Computed values

When HgCdSeTe [No. 160] (constrained to the HgZnSeTe lattice) is calculated with DFT-PBE, the mean distance to the closest neighbouring atom is 2.660 Å and the average Cd-site bond length (4 nearest neighbors) is 2.673 Å.
We ran PBE+D3(BJ) on WMoSe4 [No. 187] ((0001) plane strained biaxially by +4.5%, remaining dimensions unchanged) (remark: without LO-TO splitting) and found that its top zone-centre optical mode is 333 cm^-1.